Computed values

Task: estimate the HSE06 result for Sn$_4$PbSeTe$_4$ (I4mm) (+3% biaxial strain in the (100) plane, other dimensions held).
Answer: computed minimum direct band gap 0.635 eV

Q: What does PBEsol+D3+SOC give for CsLiI2 (P4/nmm) (-1.5% uniaxial strain along [001])?
A: The computed minimum direct band gap is 3.501 eV.

Q: What does r2SCAN give for AuSr$_2$Sb (P4/mmm) (remark: doubtful)?
A: The intraband plasma energy for polarisation parallel to the basal plane is 1.872 eV.

Q: What does MACE-MPA-0 (machine-learned potential) give for Zr2PdAg3In2 (P-4m2)?
A: The atomic volume is 19.3 A^3/atom.